DFT results

| Crystal | Space group | System | Functional | Result |
|---|---|---|---|---|
| γ-titanium aluminide | - | - | PBE | ρ_0λ within the basal plane 8.258 10⁻¹⁶ Ω m²; (ρλ)_c 10.34 10⁻¹⁶ Ω m² |
| HfTaCu2 | P-6m2 | on the lattice of TiTaCu2 | PBEsol | ρ_0λ within the basal plane 11.54 10⁻¹⁶ Ω m²; (ρλ)_c 11.50 10⁻¹⁶ Ω m² |
| 3R-calcium disilicide | - | - | r2SCAN | ρ_0λ within the basal plane 50.48 10⁻¹⁶ Ω m²; (ρλ)_c 48.34 10⁻¹⁶ Ω m² |
| fcc Ir | Fm-3m | +3% biaxial strain in the (001) plane, other dimensions held | PBE | ρ_0λ within the basal plane 3.763 10⁻¹⁶ Ω m²; (ρλ)_c 4.023 10⁻¹⁶ Ω m²; elastic strain energy 59.30 meV/atom; mean in-plane normal stress in the tension-positive convention 19.36 GPa |
| beta-cobalt aluminide | - | ε_biax = -0.8% in the (001) plane | PBEsol | ρ_0λ within the basal plane 18.66 10⁻¹⁶ Ω m²; (ρλ)_c 14.93 10⁻¹⁶ Ω m²; elastic strain energy 1.478 meV/atom; mean in-plane normal stress in the tension-positive convention -2.566 GPa |
| TiAl3-type InPd3 | - | - | PBEsol | ρ_0λ within the basal plane 12.72 10⁻¹⁶ Ω m²; (ρλ)_c 9.059 10⁻¹⁶ Ω m² |
| trigonal NbVB | P3m1, No. 156 | fixed NbVC cell | r2SCAN | ρ_0λ within the basal plane 7.934 10⁻¹⁶ Ω m²; (ρλ)_c 15.26 10⁻¹⁶ Ω m² |
| hcp Sc | P63/mmc | -3% uniaxial strain along [0001] | PBEsol | ρ_0λ within the basal plane 13.44 10⁻¹⁶ Ω m²; (ρλ)_c 4.903 10⁻¹⁶ Ω m²; elastic strain energy 6.489 meV/atom; uniaxial tensile stress (negative in compression) -3.031 GPa |
| RuCu | P-6m2 | - | PBEsol | ρ_0λ within the basal plane 4.149 10⁻¹⁶ Ω m²; (ρλ)_c 5.865 10⁻¹⁶ Ω m² |
| hexagonal VNbC2 | P-6m2, No. 187 | - | r2SCAN | ρ_0λ within the basal plane 10.88 10⁻¹⁶ Ω m²; (ρλ)_c 5.875 10⁻¹⁶ Ω m² |
| rhombohedral MoSiC2 | R3m, No. 160 | - | r2SCAN | ρ_0λ within the basal plane 15.60 10⁻¹⁶ Ω m²; (ρλ)_c 51.88 10⁻¹⁶ Ω m² |
| MoP | P-6m2 | - | LDA | ρ_0λ within the basal plane 12.45 10⁻¹⁶ Ω m²; (ρλ)_c 8.984 10⁻¹⁶ Ω m² |
| cubic titanium | Fm-3m, No. 225 | ε_biax = -0.8% in the (111) plane | PBEsol | ρ_0λ within the basal plane 5.249 10⁻¹⁶ Ω m²; (ρλ)_c 5.082 10⁻¹⁶ Ω m²; elastic strain energy 1.324 meV/atom; mean in-plane normal stress in the tension-positive convention -1.672 GPa |
| tetragonal NbRuRhCu | P4mm, No. 99 | - | r2SCAN | ρ_0λ within the basal plane 12.53 10⁻¹⁶ Ω m²; (ρλ)_c 23.14 10⁻¹⁶ Ω m² |
| hexagonal lutetium | P63/mmc, No. 194 | ε_biax = +2% in the (0001) plane | PBEsol | ρ_0λ within the basal plane 14.03 10⁻¹⁶ Ω m²; (ρλ)_c 5.937 10⁻¹⁶ Ω m²; elastic strain energy 7.527 meV/atom; mean in-plane normal stress in the tension-positive convention 2.192 GPa |
| Ti2CN | R3m | on the lattice of Hf2CN | PBEsol | ρ_0λ within the basal plane 14.30 10⁻¹⁶ Ω m²; (ρλ)_c 14.12 10⁻¹⁶ Ω m² |
| trigonal niobium subcarbide | P-3m1, No. 164 | at 12 GPa | PBEsol | ρ_0λ within the basal plane 15.47 10⁻¹⁶ Ω m²; (ρλ)_c 15.73 10⁻¹⁶ Ω m² |
| tetragonal CsN2 | I4/mmm, No. 139 | - | PBEsol | ρ_0λ within the basal plane 24.69 10⁻¹⁶ Ω m²; (ρλ)_c 11.91 10⁻¹⁶ Ω m² |
| rock-salt tin arsenide | - | under uniaxial strain of +2% in the [001] direction | PBEsol | ρ_0λ within the basal plane 9.265 10⁻¹⁶ Ω m²; (ρλ)_c 9.385 10⁻¹⁶ Ω m²; elastic strain energy 4.204 meV/atom; uniaxial tensile stress (negative in compression) 2.890 GPa |
| hexagonal AlNbC2 | P-6m2, No. 187 | - | PBEsol | ρ_0λ within the basal plane 46.19 10⁻¹⁶ Ω m²; (ρλ)_c 52.94 10⁻¹⁶ Ω m²; Poisson's ratio (Voigt–Reuss–Hill average) 0.253; polycrystalline longitudinal elastic wave velocity v_l 8.540 km/s; transverse wave speed c_T in a polycrystalline solid 4.913 km/s; Debye characteristic temperature from elastic data 739.5 K |
| bcc molybdenum | - | ε_biax = -0.8% in the (001) plane | PW91 | ρ_0λ within the basal plane 5.931 10⁻¹⁶ Ω m²; (ρλ)_c 5.913 10⁻¹⁶ Ω m²; elastic strain energy 3.763 meV/atom; mean in-plane normal stress in the tension-positive convention -4.382 GPa |
| rock-salt ScS | Fm-3m | +1% biaxial strain in the (111) plane | PBE | ρ_0λ within the basal plane 8.693 10⁻¹⁶ Ω m²; (ρλ)_c 8.622 10⁻¹⁶ Ω m² |
| tetragonal diplatinum silicide | - | ε_biax = -1.5% in the (001) plane | r2SCAN | ρ_0λ within the basal plane 16.43 10⁻¹⁶ Ω m²; (ρλ)_c 6.484 10⁻¹⁶ Ω m²; elastic strain energy 8.782 meV/atom; mean in-plane normal stress in the tension-positive convention -6.022 GPa |
| B32 NaIn | - | ε_biax = +2.4% in the (001) plane | PBEsol | ρ_0λ within the basal plane 26.05 10⁻¹⁶ Ω m²; (ρλ)_c 34.76 10⁻¹⁶ Ω m²; elastic strain energy 1.972 meV/atom; mean in-plane normal stress in the tension-positive convention 0.582 GPa |